First-principles data

Task: estimate the ωB97M-V//ωB97X-D3(BJ) result for the gas-phase dissociative ionization e⁻ + GeF2(OH) → GeF2⁺ + OH + 2 e⁻ (remark: not checked against measurements).
Answer: thermochemical threshold at 0 K 13.37 eV

Task: estimate the ωB97M-V//ωB97X-D3(BJ) result for the gas-phase electron-impact dissociative ionization IrH(CO) + e⁻ → H⁺ + Ir(CO) + 2e⁻ (remark: not checked against measurements; includes a large, rough spin-orbit shift).
Answer: thermochemical threshold at 0 K 16.08 eV

Q: What does r²SCAN-D4//ωB97X-D3(BJ) give for dissociative electron capture by gaseous SnOI to give SnO⁻ and atomic iodine (remark: not checked against measurements)?
A: The thermochemical threshold at 0 K is 0.21 eV.

Q: What does r²SCAN-D4//ωB97X-D3(BJ) give for the IrOCl2 + O⁻ channel of DEA to gaseous IrO2Cl2 (remark: not checked against measurements)?
A: The thermochemical threshold at 0 K is 2.15 eV.

Task: estimate the CCSD(T)//ωB97X-D3(BJ) result for the gas-phase dissociative electron attachment e⁻ + BH(OiPr) → BH + OiPr⁻ (remark: not checked against measurements).
Answer: thermochemical threshold at 0 K 3.25 eV

Task: estimate the r²SCAN-D4//ωB97X-D3(BJ) result for the gas-phase dissociative electron attachment e⁻ + Y(SMe)3 → Y(SMe)2⁻ (rearranged) + SMe (remark: not checked against measurements).
Answer: thermochemical threshold at 0 K 2.96 eV

Q: What does B2GP-PLYP-D3(BJ)//ωB97X-D3(BJ) give for the gas-phase dissociative ionization e⁻ + GeCl2(NH2) → GeCl2 + NH2⁺ + 2 e⁻ (remark: not checked against measurements)?
A: The thermochemical threshold at 0 K is 12.71 eV.

Q: What does CCSD(T)//ωB97X-D3(BJ) give for the gas-phase dipolar dissociation e⁻ + FeH2(CO) → FeH2⁻ + CO⁺ + e⁻ (remark: not checked against measurements; a ground state's spin is unsure)?
A: The thermochemical threshold at 0 K is 13.52 eV.

Q: What does PBE0-D3(BJ)//ωB97X-D3(BJ) give for the gas-phase ion-pair formation e⁻ + InMe(OH)2 → InMe(OH)⁺ + OH⁻ + e⁻ (remark: not checked against measurements)?
A: The thermochemical threshold at 0 K is 8.66 eV.

Task: estimate the ωB97M-V//ωB97X-D3(BJ) result for the gas-phase dissociative electron attachment e⁻ + TaF4(NHMe) → TaF3(NHMe)⁻ + F (remark: not checked against measurements).
Answer: thermochemical threshold at 0 K 4.78 eV

Task: estimate the ωB97M-V//ωB97X-D3(BJ) result for the gas-phase ion-pair formation e⁻ + InMe2(dmae) → InMe2⁻ + dmae⁺ (rearranged) + e⁻ (dmae: 2-dimethylaminoethoxo) (remark: not checked against measurements).
Answer: thermochemical threshold at 0 K 7.69 eV

Q: What does ωB97M-V//ωB97X-D3(BJ) give for the gas-phase ion-pair formation e⁻ + SnCp(OH) → Sn(OH)⁺ + Cp⁻ + e⁻ (remark: not checked against measurements)?
A: The thermochemical threshold at 0 K is 7.54 eV.

Q: What does r²SCAN-D4//ωB97X-D3(BJ) give for the gas-phase dissociative ionization e⁻ + NiCl2 → NiCl⁺ + Cl + 2 e⁻ (remark: not checked against measurements)?
A: The thermochemical threshold at 0 K is 13.10 eV.

Q: What does B2GP-PLYP-D3(BJ)//ωB97X-D3(BJ) give for the gas-phase dissociative ionization e⁻ + GeHMeCl2 → GeHCl2⁺ + CH3 + 2 e⁻ (remark: not checked against measurements)?
A: The thermochemical threshold at 0 K is 11.50 eV.

Task: estimate the B2GP-PLYP-D3(BJ)//ωB97X-D3(BJ) result for dissociative electron capture by gaseous Si(SiH3)F to give Si(SiH3)⁻ and atomic fluorine (remark: not checked against measurements).
Answer: thermochemical threshold at 0 K 4.25 eV

Q: What does r²SCAN-D4//ωB97X-D3(BJ) give for the gas-phase dissociative ionization e⁻ + C2F5I → CF2I + CF3⁺ + 2 e⁻ (parent molecule: pentafluoroiodoethane)?
A: The thermochemical threshold at 0 K is 12.62 eV.